DFT results

## Hf₂Ga₂Al [P4/mbm, #127], titanium atom occupying a hafnium lattice site (Ti_Hf), 1 of 16 replaced
PET-OMAD-S (machine-learned potential) results
energy of substitution: 0.22 eV

## SrIrZnO₅ [C2/c, #15], gallium atom occupying a zinc lattice site (Ga_Zn), 1 of 4 replaced
DFT (PBEsol) results
remark: doubtful
energy of substitution: -2.07 eV

## Pd13In3 [Amm2], Zn substituting for In (next to 1 In and 11 Pd), 1 in 6
SevenNet-0 (machine-learned potential) results
energy of substitution: 0.33 eV

## inverse spinel NiFe₂O₄ [Imma, #74], gold atom occupying a nickel lattice site (Au_Ni), 1 of 4 replaced
DFT (PBEsol) results
remark: doubtful: two programs disagree under PBEsol
energy of substitution: 4.07 eV

## La₄AlSn₃ [Pmm2, #25], cadmium atom occupying an aluminum lattice site (Cd_Al), 1 of 4 replaced
rMS-RPBEl results
remark: doubtful: it includes the strain energy of another functional's geometry
energy of substitution: 0.23 eV

## Ti₄IrCo [P4/mmm, #123], tungsten atom occupying a titanium lattice site (W_Ti) (next to 4 Co, 1 Ir and 9 Ti), 1 of 16 replaced
optB86b-vdW results
remark: doubtful: it includes the strain energy of another functional's geometry
energy of substitution: 0.60 eV

## Y2ZnAl [Amm2], Cd substituting for Zn, 1 in 6
r2SCAN meta-GGA results
energy of substitution: 0.12 eV

## ordered Cs₀.₅Rb₁.₅KAs [P3m1, #156], barium atom occupying a cesium lattice site (Ba_Cs), 1 of 4 replaced
PET-OMat-S (machine-learned potential) results
energy of substitution: -0.62 eV

## eta-Fe₅Si₃, gallium atom occupying an iron lattice site (Ga_Fe) (15-fold site), 1 of 20 replaced
HSE06 hybrid DFT results
energy of substitution: 1.11 eV

## ordered Rb₀.₅K₀.₅MgH₃ [P4/mmm, #123], barium atom occupying a potassium lattice site (Ba_K), 1 of 4 replaced
DFT (PBEsol) results
energy of substitution: -0.35 eV

## In₃O₄ [I4₁/amd, #141], zinc atom occupying an indium lattice site (Zn_In) (4-fold site), 1 of 12 replaced
DFT-LDA results
energy of substitution: -0.69 eV

## Sc4AsTe3 [Cmmm], Si substituting for As, 1 in 4
DFT-LDA results
remark: doubtful: it includes the strain energy of another functional's geometry
energy of substitution: 1.26 eV